- ScRh4In3 in R-3m: DFT-HSE06 (remark: without LO-TO splitting) top zone-centre optical mode 239 cm-1
- MnFe in Cmme: WC magnetic moment 1.39 μB/atom
- ZrCo2P2 in I4/mmm: PBEsol+SOC computed bandgap 0.00 eV
- CaZn2S3 in C2/m: DFT-HSE06 (remark: doubtful) average electron effective mass 0.47 mₑ
- ScAsTe in P4/nmm: DFT-HSE06 computed bandgap 0.00 eV
- ordered CdS0.5Te0.5 in P4/mmm: DFT-PBEsol D_calc 6.750 g/cc, average nearest-neighbor distance ⟨dNN⟩ 2.868 Å, lattice parameter a 4.056 Å, c lattice constant 5.751 Å, average Cd-site bond length (6 nearest neighbors) 2.870 Å
- Ni3Ag2In in C2: DFT-HSE06 electronic density of states near the Fermi level (within about 0.2 eV) 0.397 states/eV per atom
- Ba2Fe2OSe2F2 in I4/mmm: DFT-PBEsol incompressibility 68 GPa
- urea (CH4N2O) in P-42_1m, under 1 GPa: r²SCAN+D3(BJ) average electron effective mass 0.76 mₑ
- FePt2Pd6 in C2/m, shear strain of +4.5% between the [001] and [010] directions: DFT-PBEsol computed bandgap 0.00 eV
- V2Cu in Fmmm, (001) biaxial strain, ε = +2.4%: optB88-vdW (remark: doubtful: the k-mesh, or the interpolation on it, may be too coarse) electronic density of states near the Fermi level (within about 0.2 eV) 0.905 states/eV per atom
- MoCoPd2 in P4/mmm: DFT-PBEsol volume per atom 13.6 Å³/atom
- CsInBiH in P3m1, (0001) biaxial strain, ε = -2%: DFT-HSE06 strain perpendicular to the (0001) plane 1.750 %
- krypton in Im-3m: r²SCAN+rVV10 volume per atom 44.1 Å³/atom
- Fe4Pd3Pt2 in Imm2: MACE-MPA-0 (machine-learned potential) E_f -0.11 eV atom⁻¹
- Ni4CuSn2Sb in I4/mmm: DFT-PBEsol electronic density of states near the Fermi level (within about 0.2 eV) 0.645 states/eV per atom
- ZnNi5 in P-62m: MS-B86bl magnetic moment 0.40 μB/atom
- HfPt2S3Se3 in P3m1: SCAN+rVV10 average electron effective mass 0.40 mₑ
- Ni4AgSe8 in F-43m, ε = +2.4% along [111], all other strain components zero: DFT-HSE06 electronic density of states near the Fermi level (within about 0.4 eV) 0.425 states/eV per atom, strain-induced change in total energy 3.598 meV per atom, applied uniaxial stress (σ > 0 for tension) 2.350 GPa
- PbHfS3 in R3c, -2.4% biaxial strain in the (0001) plane: GLLB-SC hole eff. mass (directional harmonic avg.) 0.705 mₑ
- Au2ZnGa3 in Pn-3m: HSE12s incompressibility 88 GPa
- SrPbZrVO6 in F-43m: DFT-r2SCAN magnetic moment 0.10 μB/atom
- Ge6SSe2Te3 in C2/m, under 1.5 GPa: DFT-r2SCAN volume per atom 23.3 Å³/atom
- GdY3Sc4O12 in Pm: DFT-r2SCAN (remark: doubtful) average electron effective mass 3.18 mₑ
- Ba4Hf3O10 in I4/mmm: DFT-HSE06 computed bandgap 5.15 eV
- Ni2Se3 in R-3: DFT (LDA) (remark: doubtful: it includes the strain energy of another functional's geometry) E_f -0.34 eV atom⁻¹
- Bi3Sb2Se in Immm: PET-OMAD-S (machine-learned potential) volume per atom 29.9 Å³/atom
- Fe5B2Si in I4/mcm: DFT-PBEsol electronic density of states near the Fermi level (within about 0.4 eV) 0.902 states/eV per atom, DOS spin polarization near EF -40.45 %, maximum spin magnetic moment on a single atom 1.923 μ_B
- HfW4Si3C8 in P3m1: SCAN (remark: doubtful: it includes the strain energy of another functional's geometry) E_f 0.32 eV atom⁻¹
- HfVPt2Se8 in P2/m, non-spin-polarized: rVV10 electronic density of states near the Fermi level (within about 0.4 eV) 0.526 states/eV per atom, energy difference E − EFM (reference initialized as FM) 186.6 meV per V atom
- FrCrS2 in R-3m: DFT-r2SCAN elastic constant C33 113.6 GPa, elastic constant C44 31.65 GPa, maximum spin magnetic moment on a single atom 3.033 μ_B, VRH Poisson's ratio 0.236, longitudinal sound velocity vl (polycrystalline) 4.222 km s⁻¹, polycrystalline transverse sound velocity 2.480 km s⁻¹
- MgCdZn4Se6 in P3m1, -0.75% [1-100] uniaxial strain: DFT-PBEsol hole eff. mass (directional harmonic avg.) 0.356 mₑ, strain-induced change in total energy 0.314 meV per atom, applied uniaxial stress (σ > 0 for tension) -0.474 GPa